Calculated properties

Formula; System; Functional; Remark; (+1/0) charge transition level above the VBM of In0.5Ga0.5As [eV]
near-interface V_O at the cation-terminated In0.5Ga0.5As(001)/Al2O3 interface; 4.5 Å into the amorphous Al2O3 from interface 2, the lower cation-terminated (001) face of In0.5Ga0.5As against Al2O3, at a site bonded to 3 Al; HISS; "one site in one model; one charge is only metastable; the same calculation in HSE06 missed its lab check"; 2.34